First-principles data

Ta2Ti2CN (Pm) by MACE-MPA-0 (machine-learned potential) → bulk modulus 214 GPa
Cs2AgGaF6 (Fm-3m) by PET-OMAD-S (machine-learned potential) → bulk modulus 49 GPa